First-principles data

PBE run on Hf2CO (R-3m), Ta replacing Hf (Ta_Hf), 1-in-14 replacement (remark: doubtful: it includes the strain energy of another functional's geometry) finished: ΔE_sub = 1.4 eV
revPBE run on Sc2YN3 (C2/m), Ti replacing Sc (Ti_Sc) (site 1 of 3), 1-in-8 replacement (remark: doubtful: it includes the strain energy of another functional's geometry) finished: ΔE_sub = 0.5 eV
LDA run on lithium fluoride (I4/mmm), Zn replacing Li (Zn_Li), doped at 1 in 16, biaxially strained by +0.5% in the (001) plane (remark: doubtful: it includes the strain energy of another functional's geometry) finished: ΔE_sub = 5.7 eV
MACE-MPA-0 (machine-learned potential) run on ordered AlTe0.25Se0.25S0.5 (P3m1), Zn replacing Al (Zn_Al) (site 3 of 4), 1-in-16 replacement (remark: doubtful: it includes the strain energy of another functional's geometry) finished: ΔE_sub = 0.5 eV
MACE-MPA-0 (machine-learned potential) run on CuPtAsS2 (Cmc2_1), Ni replacing Pt (Ni_Pt), 1-in-6 replacement finished: ΔE_sub = 0.7 eV
PET-MAD-S 1.6 (machine-learned potential) run on WNbSe4 (P-3m1), As replacing Se (As_Se) (site 4 of 4), 1-in-24 replacement (remark: doubtful: it includes the strain energy of another functional's geometry) finished: ΔE_sub = 1.5 eV
PET-MAD-S 1.6 (machine-learned potential) run on Ti8C5 (R-3m), N replacing C (N_C) (site 2 of 3), 1-in-10 replacement finished: ΔE_sub = -2.3 eV
PBEsol run on Ta2NbC3 (P-3m1), P substituting for C (next to 3 Nb and 3 Ta), 1 in 12 finished: ΔE_sub = 1.6 eV
PET-OMat-S (machine-learned potential) run on Cr (Im-3m), Mo substituting for Cr, 1 in 32 finished: ΔE_sub = 0.4 eV
r2SCAN+D3(BJ)-ATM+SOC run on 1T-hafnium(IV) sulfide, Ti replacing Hf (Ti_Hf), 1-in-9 replacement (remark: doubtful: it includes the strain energy of another functional's geometry) finished: ΔE_sub = 1.1 eV
MACE-MPA-0+D3(BJ) (machine-learned potential) run on ordered AlAs0.5P0.5 (P3m1), Zn replacing Al (Zn_Al) (site 5 of 6), 1-in-18 replacement finished: ΔE_sub = 1.1 eV
PBEsol run on Pd2SrGe2 (I4/mmm), As replacing Ge (As_Ge), 1-in-10 replacement finished: ΔE_sub = -0.2 eV
r²SCAN run on ScGe2SbTe5 (P3m1), Bi replacing Ge (Bi_Ge) (site 2 of 2), 1-in-8 replacement (remark: doubtful: it includes the strain energy of another functional's geometry) finished: ΔE_sub = 0.3 eV
SevenNet-l3i5 (machine-learned potential) run on α2-trititanium aluminide, In replacing Al (In_Al), 1-in-6 replacement finished: ΔE_sub = 0.5 eV
PBE run on LiAg (R-3m), Cu substituting for Li, 1 in 16 finished: ΔE_sub = 0.3 eV
PBEsol run on ordered Mg0.5Zn0.5O (P3m1), Cu replacing Zn (Cu_Zn) (site 2 of 2), 1-in-8 replacement finished: ΔE_sub = 2.6 eV
PBEsol+D3 run on demicheleite-(Br) (bismuth thiobromide) (Pnma), I replacing S (I_S), 1-in-8 replacement (remark: doubtful: it includes the strain energy of another functional's geometry) finished: ΔE_sub = 1.0 eV
MACE-MPA-0+D3(BJ) (machine-learned potential) run on CdZnO2 (P3m1), Cu substituting for Zn (site 2 of 2), 1 in 8 finished: ΔE_sub = 2.4 eV
r2SCAN+D3(BJ) run on ordered Zr0.5Ti0.5S2 (P-3m1), Nb replacing Zr (Nb_Zr), 1-in-4 replacement finished: ΔE_sub = 1.9 eV
MACE-MPA-0 (machine-learned potential) run on NbTiSiGe (Cm), Mn replacing Ti (Mn_Ti), 1-in-8 replacement finished: ΔE_sub = 1.1 eV
PBEsol run on Hf3Si3N8 (R3), Ge replacing N (Ge_N) (next to 2 Si), 1-in-16 replacement (remark: doubtful: it includes the strain energy of another functional's geometry) finished: ΔE_sub = 4.8 eV
LDA run on Si4GeC3 (P-43m), B substituting for Ge, 1 in 4 (remark: doubtful: it includes the strain energy of another functional's geometry) finished: ΔE_sub = -1.9 eV
PET-OMAD-S (machine-learned potential) run on β-mercury(II) sulfide (F-43m), Al replacing Hg (Al_Hg), 1-in-16 replacement finished: ΔE_sub = -2.1 eV
r²SCAN run on AlIn2N3 (P3m1), Ge replacing Al (Ge_Al), 1-in-4 replacement finished: ΔE_sub = 3.3 eV
r2SCAN+rVV10 run on tiemannite (mercury(II) selenide), Bi replacing Se (Bi_Se), 1-in-16 replacement finished: ΔE_sub = 1.6 eV
PET-OMAD-S (machine-learned potential) run on Sr3Ca2O5 (C2/m), Sc substituting for Sr (site 2 of 2), 1 in 9 finished: ΔE_sub = -0.9 eV
rSCAN run on ordered Sn0.25Ge0.375Si0.375 (P3m1), Ga replacing Si (Ga_Si) (site 3 of 3), 1-in-12 replacement (remark: doubtful: it includes the strain energy of another functional's geometry) finished: ΔE_sub = -0.3 eV
PET-OMat-S (machine-learned potential) run on lithium zinc phosphide (F-43m), Pb replacing Li (Pb_Li), 1-in-16 replacement finished: ΔE_sub = 3.9 eV
SevenNet-l3i5 (machine-learned potential) run on TaSe2, P substituting for Se in a sheet, 1 in 24 finished: ΔE_sub = 0.8 eV
SevenNet-l3i5 (machine-learned potential) run on Al8CoLu2 (Cmmm), La replacing Lu (La_Lu), 1-in-6 replacement finished: ΔE_sub = 0.5 eV
PBEsol run on Ge3As4 (I-43d), Al replacing Ge (Al_Ge), 1-in-12 replacement finished: ΔE_sub = -0.5 eV
PET-OMat-S (machine-learned potential) run on Ir4SiGe3 (R3), Al substituting for Si, 1 in 4 finished: ΔE_sub = -0.7 eV